r²SCAN predicts that GaZr2C (R-3m, no. 166) has a rigidity modulus of 85.7 GPa, an elastic modulus of 212 GPa, a Poisson's coefficient ν of 0.24, a density ρ of 6.51 g cm⁻³, a K of 133 GPa and a universal elastic anisotropy index of 0.87. r²SCAN gives Mg7Ba2 (R-3m, no. 166) a worst-axis resistivity scaling figure of merit ρ0 × λ of 28.1 ×10⁻¹⁶ Ω m². r²SCAN predicts that Y3Ge2Se (Immm, no. 71) has a real part of the relative permittivity at 633 nm of 2.0 and an Im(ε) at 633 nm of 8.5. r²SCAN gives Ca8Mn3N8 (C2/m) a manganese 3d occupation number per atom of 5.4, a band center ε_3d − EF of occupied Mn states of -3.02 eV, a nitrogen 2p occupation number per atom of 4.6 and a band center ε_2p − EF of occupied N states of -3.13 eV.